First-principles data

InAl₂P₃ (space group Imm2) by SevenNet-0+D3(BJ) (machine-learned potential) → volume 21.8 Å³/atom